Computed values

r2SCAN meta-GGA predicts that the yttrium scandium sulfide YScS in P3m1 has a magnetic moment of 0.0 μ_B/atom.
r2SCAN meta-GGA gives the strontium rhodium platinum germanide Sr2RhPt3Ge4 in P-4m2 a magnetic moment of 0.0 μ_B/atom.
r²SCAN+U predicts that the strontium chromium tin oxide Sr3CrSn2O9 in C2/m has a magnetic moment of 0.0 μ_B/atom.
r2SCAN meta-GGA predicts that the Sc-Fe-Al compound ScFeAl in Amm2 has a magnetic moment of 0.6 μ_B/atom.